DFT results

crystal, symmetry, experiment, theory, remark, result
Fm-3m Cu(100) on P4mm BaTiO3(100), -, -, r2SCAN+rVV10, -, shortest interatomic distance across the interface 2.03 Å; interface dipole potential step ΔV 0.324 eV
YH₂(110) [Fm-3m]/GaSb(110) [F-43m] junction, -, -, r2SCAN+rVV10, this method failed a lab check: work of separation, W_sep 1.04 J/m2
WSSe on ZrSe2, -, -, r2SCAN+rVV10, -, interlayer binding energy per unit area 15.9 meV Å⁻²; vdW gap width 3.47 Å; potential step due to the interface dipole -0.115 eV
InAs/GaSb on GaSb(110), -, "the interface of GaSb with InAs: conduction band offset = 0.92 eV (in size), valence band offset = 0.51 eV (in size)", HSE06 + spin-orbit coupling, -, barrier height for electrons going from InAs to GaSb 0.931 eV; barrier height for holes going from InAs to GaSb -0.591 eV; calculated Eg(InAs) 0.253 eV; calculated Eg(GaSb) 0.593 eV
P63/mmc BN(0001) on Fm-3m GeTe(100), -, -, r2SCAN+rVV10, -, W_sep 0.344 J/m2; shortest interatomic distance across the interface 3.60 Å; interface dipole potential step ΔV -0.291 eV
Fe(110) [Im-3m]/Mg₂GeO₄(110) [Fd-3m] junction, -, -, r2SCAN+rVV10, -, shortest interatomic distance across the interface 1.98 Å; interface dipole potential step ΔV -0.128 eV
"Fd-3m Ge(111) on Fd-3m C(111), fit 2", -, -, r2SCAN+rVV10 with HSE06 band edges, -, barrier height for electrons going from C to Ge -2.93 eV
interface between a-B₂Si₂O₇ and GaN, -, -, r2SCAN with hybrid band edges, a learned potential made the glass; this method failed a lab check: barrier for electrons, CBO (B₂Si₂O₇ relative to GaN) 4.14 eV
manganese iron nitride MnFeN₂, P-3m1, -, r²SCAN, -, theoretical density 6.55 g/cm3; energy above the convex hull of competing phases 104 meV per atom; atomization energy per atom 4.63 eV atom⁻¹; N(EF) 0.32 per eV per atom
ZnSe₂(100) [Pa-3]/SnTe(100) [Fm-3m], -, -, r2SCAN+rVV10 with HSE06 band edges, -, barrier height for holes going from ZnSe₂ to SnTe -1.29 eV; barrier height for electrons going from SnTe to ZnSe₂ 0.106 eV
ZnO(0001)A [P6₃mc]/MoS₂(0001) [R3m] junction, -, -, r2SCAN+rVV10, -, W_sep 0.616 J/m2; shortest interatomic distance across the interface 2.58 Å; interface dipole potential step ΔV 0.237 eV
WSeTe/WS₂ heterobilayer, -, -, HSE06 with r2SCAN's spin-orbit shift, -, calculated Eg(WS₂) 2.04 eV; calculated Eg(WSeTe) 1.49 eV
titanium beryllium oxide Ti₄Be₂O, Fd-3m, -, r²SCAN, -, theoretical density 4.30 g/cm3; energy above the convex hull of competing phases 36 meV per atom; atomization energy per atom 5.11 eV atom⁻¹; N(EF) 0.49 per eV per atom
"CaSO₄(001) [Cmcm]/Ca₂GeO₄(101) [Pnma] junction, coincidence cell 2", -, -, r2SCAN+rVV10, -, W_sep 0.853 J/m2; shortest interatomic distance across the interface 2.26 Å; interface dipole potential step ΔV 2.06 eV
Sb₂Te₃(0001) [R-3m]/ScAl₃N₄(010) [Cm] [wurtzite (11-20)] junction, -, -, r2SCAN+rVV10, -, W_sep 0.469 J/m2; shortest interatomic distance across the interface 2.93 Å; interface dipole potential step ΔV 0.0551 eV
Ca(111) [Fm-3m]/V₂GaC(0001) [P6₃/mmc] junction, -, -, r2SCAN+rVV10, -, W_sep 2.26 J/m2; shortest interatomic distance across the interface 2.92 Å; ΔΦ (Ca relative to V₂GaC) -1.67 eV
protactinium hafnium nitride PaHfN₂, P4/mmm, -, r²SCAN, -, net magnetization 0.00 μB/atom
"MgF₂(100) [P4₂/mnm]/TlCl(110) [Pm-3m], coincidence cell 2", -, -, r2SCAN+rVV10 with HSE06 band edges, -, barrier height for holes going from MgF₂ to TlCl -4.28 eV; barrier height for electrons going from TlCl to MgF₂ 3.08 eV
Cu₂SnTe₃(101) [Imm2]/ZrO₂(101) [P4₂/nmc] junction, -, -, r2SCAN+rVV10, -, shortest interatomic distance across the interface 2.04 Å; interface dipole potential step ΔV 0.146 eV
Mo₀.₇₅W₀.₂₅Se₂/MoSTe heterobilayer, -, -, r2SCAN+rVV10 with HSE06 band edges, -, barrier height for electrons going from MoSTe to Mo₀.₇₅W₀.₂₅Se₂ -0.404 eV
"BaO(100) [Fm-3m]/Si(110) [Fd-3m] junction, coincidence cell 3", -, -, r2SCAN+rVV10, -, W_sep 0.988 J/m2; shortest interatomic distance across the interface 1.63 Å; interface dipole potential step ΔV -3.09 eV
NaMgZnAlS₄, I-4, -, r²SCAN, -, rigidity modulus 20 GPa; modulus of elasticity 53 GPa
interface of GaP₀.₅Sb₀.₅ with AlP on a (001) GaAs₀.₆₀₅P₀.₃₉₅ substrate, -, -, HSE06 + spin-orbit coupling, -, barrier height for electrons going from GaP₀.₅Sb₀.₅ to AlP -0.555 eV; barrier height for holes going from GaP₀.₅Sb₀.₅ to AlP 1.55 eV; calculated Eg(GaP₀.₅Sb₀.₅) 1.05 eV; calculated Eg(AlP) 2.05 eV
Ti(0001) [P6₃/mmc]/ZnTe(110) [F-43m] junction, -, -, r2SCAN+rVV10, -, shortest interatomic distance across the interface 2.54 Å; interface dipole potential step ΔV 0.844 eV
Ga₂O₃(100) [C2/m]/SiC(110) [F-43m] junction, -, -, r2SCAN+rVV10, -, W_sep 2.32 J/m2; shortest interatomic distance across the interface 1.64 Å; interface dipole potential step ΔV -1.13 eV
GaN(11-20) [P6₃mc]/HfO₂(100) [P4₂/nmc], -, "the interface of GaN with HfO2: valence band offset = 0.5 eV (GaN's edge is the higher, ALD HfO2, XPS), conduction band offset = 1 eV (HfO2's edge is the higher, plasma-enhanced ALD film, in situ XPS/UPS)", r2SCAN+rVV10 with HSE06 band edges, -, barrier height for holes going from GaN to HfO₂ 1.86 eV; barrier height for electrons going from HfO₂ to GaN -1.25 eV
Fm-3m Ag(111) on P-6m2 WN(0001), -, -, r2SCAN+rVV10, -, W_sep 3.70 J/m2; shortest interatomic distance across the interface 2.91 Å; ΔΦ (Ag relative to WN) -0.769 eV
Mo(110) on Ta-ended Ta2N(10−11) (ε-Fe2N structure), -, -, r2SCAN+rVV10, -, W_sep 4.85 J/m2; work of adhesion (limited to the metal's work of cohesion) 4.85 J/m2; equilibrium contact angle 64.0 °; interfacial spacing d 1.86 Å
RbI(100) [Fm-3m]/ScAlN₂(010) [Pmc2₁] [wurtzite (10-10)], -, -, r2SCAN+rVV10 with HSE06 band edges, -, barrier height for holes going from RbI to ScAlN₂ -1.72 eV; barrier height for electrons going from ScAlN₂ to RbI -1.32 eV
BiInHf2O8, P2, -, r²SCAN, -, bulk modulus B0 170 GPa
K(100) [Im-3m]/KF(100) [Fm-3m] interface, -, -, r2SCAN+rVV10 with HSE06 band edges, this method failed a lab check: a barrier's change between two metals on one substrate, n-type Schottky barrier 1.66 eV; p-type Schottky barrier 6.74 eV
Ge/In0.3125Ga0.6875P on Ge(110), -, -, HSE06 + spin-orbit coupling, -, barrier height for holes going from Ge to In₀.₃₁₂₅Ga₀.₆₈₇₅P 0.965 eV; calculated Eg(Ge) 0.716 eV; calculated Eg(In₀.₃₁₂₅Ga₀.₆₈₇₅P) 1.93 eV